{"compound": "Si(111) with a full monolayer of CH₃ in on-top sites", "system": "Ru atom (in HO2Ru; bonded to H and 2 O, and to C of the surface) of reacted RuO4 (split into HORu (with H from the slab, on C) and 3 × O (on Si)), coverage 0.87 per nm²", "method": "r2SCAN on r2SCAN+rVV10 geometries", "remark": "other products may be lower", "ground-state partial charge on Ru from Bader analysis [e]": 1.03}
{"compound": "cassiterite (tin dioxide)", "system": "antimony-vacancy pair (Sb_Sn–V_Sn), charge -2, spin 1/2, about C1 symmetry, nucleus: Sn with 6 O at 2.06 to 2.07 Å, 3.56 Å from the atom with the most spin", "method": "hybrid DFT (HSE06)", "remark": "not fully relaxed", "N↑ − N↓ in the atom's Voronoi cell [electrons]": -0.001, "s-projected spin magnetization within the atom's PAW sphere [electrons]": -0.001, "site-projected net spin of p character (PAW sphere) [electrons]": -0.001}
{"compound": "alpha-gallium nitride", "system": "substitutional strontium on the gallium site (Sr_Ga), charge +1, spin 1, about Cs symmetry, nucleus: N with 3 Ga at 1.96 to 1.99 Å and 1 Sr at 2.34 Å, with the most spin, mean of 2 alike", "method": "hybrid DFT (HSE06)", "site-projected net spin of p character (PAW sphere) [electrons]": 0.519}
{"compound": "amorphous phase of In-Ga-Zn-O with 5:1:3 cation stoichiometry", "system": "In atom (with a share of the trapped electrons; neighbours O at 2.18, 2.19, 2.28, 2.31 and 2.52 Å; nearest metal In at 2.91 Å; 1.89 Å from the defect) at an O vacancy with one H 2.5 Å away (charge -1; as H on metal; the missing O was bonded to 2 In, 1 Ga and 1 Zn; the metals nearest to the vacant site are In at 1.8 Å, In at 1.9 Å, In at 2.7 Å, In at 3.3 Å and Ga at 3.6 Å)", "method": "DFT (r2SCAN)", "remark": "a learned potential made the glass; it may ionize in a larger cell; metals trap two of the electrons, and in HSE06 such forms are almost never as stable as charge +1", "gain ΔN_s in sphere-integrated s-state occupation, referenced to the same atom in the defect-free system": 0.12}
{"compound": "diamond(111):H at one monolayer, one H bonded to each outermost C atom", "system": "etch step (*C)3CH + HF(g) → (*C)3CF + H2(g) (HF replacing H), 0.88 nm² cell", "method": "r2SCAN+rVV10", "remark": "charges from the smooth valence density", "q_Bader(reacting C) at the TS [e]": 0.00, "q_Bader(reacting F) at the TS [e]": -0.75}
{"compound": "hydroxylated monoclinic-phase HfO₂(-111) at 2.3 terminal plus 2.3 bridging OH per nm²", "system": "reaction O-H* + BBr3 → O-BBr2* + HBr (first ligand exchange), 1.31 nm² cell", "method": "HSE06-D3(BJ)//r2SCAN+rVV10", "remark": "r2SCAN+rVV10 missed its lab check on barriers; a higher saddle may lie on the way; a lower path may exist; the products lie above the transition state; the saddle covers only a later part of the step", "activation energy measured from the first image of the path [eV]": 0.56, "TS energy relative to isolated reactants [eV]": -2.36}
{"compound": "aqueous oxidation of the Ge-H bond of GeH₂(SiH₃)-H (a SiGe cluster model) by H₂O₂ with NH₃", "system": "3 further explicit waters, etchant at 1 mol/L, its parts already together, one-step oxidation", "method": "PBE0-D3(BJ)/SMD//B3LYP-D4", "remark": "this method missed its lab check", "Gibbs free energy of association of the separated reactants into the reactant complex at 25 °C [kJ mol⁻¹]": 26.4, "ΔG‡ (separated-reactant reference), Ge-O and H-O formation with Ge-H and O-O rupture and H transfer, 25 °C [kJ mol⁻¹]": 132.9, "Gibbs energy ΔG of the post-reactive complex relative to the reactants at infinite separation (25 °C) [kJ mol⁻¹]": -329.0}
{"compound": "the gas-phase ion-pair formation e⁻ + Pt(OH)(Me-amd) → Pt(Me-amd)⁺ + OH⁻ + e⁻", "system": "Me-amd: N,N'-dimethylacetamidinato", "method": "B2GP-PLYP-D3(BJ)//ωB97X-D3(BJ)", "remark": "not checked against measurements", "0 K thermochemical threshold energy [eV]": 8.61}
{"compound": "InN(000-1)-(2×2)-In_ad, clean surface", "system": "reaction N2H4(g) → NH2* + NH2* (dissociative adsorption; NH2 goes to the In adatom and NH2 to the N rest atom) at an adatom and the nearest rest atom (bare In and bare N), 1.30 nm² cell", "method": "transition-state theory on RPBE//r2SCAN+rVV10", "remark": "r2SCAN+rVV10 missed its lab check on barriers", "log10 of the reaction rate per free site in s⁻¹ from the gas at 1 Torr and 400 °C": -1.4, "log10 of the reaction rate per free site in s⁻¹ from the gas at 1 Torr and 550 °C": -0.6, "log10 of the reaction rate per free site in s⁻¹ from the gas at 1 Torr and 700 °C": -0.1, "log10 k (s⁻¹) for barrier crossing from the adsorbed state, 400 °C": 4.8, "log10 k (s⁻¹) for barrier crossing from the adsorbed state, 550 °C": 6.5, "log10 k (s⁻¹) for barrier crossing from the adsorbed state, 700 °C": 7.6}
{"compound": "InGaZnO₄ (amorphous, surface OH: 6.9 nm⁻²)", "system": "band of the bend of OH bonded to Ga and In (mixed with the bend of OH bonded to two Zn; the 3rd highest in wavenumber of 4 such; one mode per cell) at the reacting site after the step O-H* + WF6 → O-WF5* + HF, 1.2 nm² cell", "method": "DFT (PBEsol)", "remark": "such values missed their lab check in r2SCAN+rVV10; one small patch, and a learned potential made the glass; the product may have lower forms", "harmonic vibrational frequency [cm⁻¹]": 887}
{"compound": "an O vacancy with added Cl near the interface of amorphous La2O3 on amorphous SiO2", "system": "1.8 Å into the amorphous La2O3 from interface 1", "method": "HISS", "remark": "one site in one model; not checked against measurements", "binding energy of Cl relative to a free Cl atom (positive if bound), charge state 0 before and after binding [eV]": 5.35}
{"compound": "iridium oxide", "space_group": "P4₂/mnm", "system": "magnesium diffusion via vacancies, on Ir's site, paired with a vacancy of Ir", "method": "optB86b-vdW on r2SCAN geometries", "remark": "the same calculation in r2SCAN missed its lab check; a structure wasn't relaxed in its final electronic state", "E_a for diffusion at constant c_v [eV]": 4.82}